Simulation summary

CoIr4Ga3 [I4/mmm]; DFT (r2SCAN); average interband dielectric loss factor ε″ over the 800–2500 nm band: 18
La2Ir3ZnP4 [P-4m2]; DFT (r2SCAN); average interband dielectric loss factor ε″ over the 800–2500 nm band: 24